First-principles data

chromium nickel phosphide (CrNiP2) (P6_3/mmc) / r²SCAN / nearest neighbours (Ni–P): 2.30 Å / nearest neighbours (Cr–P): 2.35 Å